DFT results

- RbSi (space group P4̄3n): r2SCAN shifted to the HSE06 gap static index of refraction (electronic only) 2.55, high-frequency dielectric constant ε_∞ 6.49, refractive index at 589 nm 3.11, absorption threshold for vertical transitions at α = 1 μm⁻¹ 1.93 eV, calculated onset energy in excess of the band gap E_g 0.01 eV, absorption threshold for vertical transitions at α = 10 μm⁻¹ 2.45 eV
- BaCuO₂(O₂) (space group P1̄): r2SCAN shifted to the HSE06 gap static index of refraction (electronic only) 2.14, high-frequency dielectric constant ε_∞ 4.60, refractive index at 589 nm 2.34, optical anisotropy Δn in the long-wavelength limit 0.609, Δn(589 nm) 0.787, absorption threshold for vertical transitions at α = 1 μm⁻¹ 2.70 eV
- C16H20CoN14 (space group P-1): r2SCAN+rVV10 shifted to the HSE06 gap static index of refraction (electronic only) 1.74, high-frequency dielectric constant ε_∞ 3.02, refractive index at 589 nm 1.77, optical anisotropy Δn in the long-wavelength limit 0.376, Δn(589 nm) 0.417, Abbe no. 31
- LaMnCrO6 (space group P-31c): r2SCAN+U shifted to the HSE06 gap static index of refraction (electronic only) 2.47, high-frequency dielectric constant ε_∞ 6.11, refractive index at 589 nm 2.86, optical anisotropy Δn in the long-wavelength limit 0.105, Δn(589 nm) 0.143, absorption threshold for vertical transitions at α = 1 μm⁻¹ 2.17 eV
- RbEuW₂O₈ (space group C2/c): r2SCAN shifted to the HSE06 gap static index of refraction (electronic only) 1.99, high-frequency dielectric constant ε_∞ 3.94, refractive index at 589 nm 2.03, optical anisotropy Δn in the long-wavelength limit 0.049, Δn(589 nm) 0.057, Abbe no. 27
- NdP₅O₁₄ (space group P2₁/c): r2SCAN shifted to the HSE06 gap static index of refraction (electronic only) 1.61, high-frequency dielectric constant ε_∞ 2.58, refractive index at 589 nm 1.62, optical anisotropy Δn in the long-wavelength limit 0.022, Δn(589 nm) 0.023, Abbe no. 79; vs experiment: refractive index 1.62 (single crystal)
- Cs3KAu2Bi2 (space group Pm): r2SCAN+rVV10 shifted to the HSE06 gap static index of refraction (electronic only) 2.85, high-frequency dielectric constant ε_∞ 8.10, refractive index at 589 nm 3.86, optical anisotropy Δn in the long-wavelength limit 0.564, Δn(589 nm) 1.595, absorption threshold for vertical transitions at α = 1 μm⁻¹ 1.63 eV
- Ac₃Al₂VO₉ (space group P3̄m1): r2SCAN+U shifted to the HSE06 gap static index of refraction (electronic only) 2.02, high-frequency dielectric constant ε_∞ 4.07, refractive index at 589 nm 2.05, optical anisotropy Δn in the long-wavelength limit 0.009, Δn(589 nm) 0.015, Abbe no. 43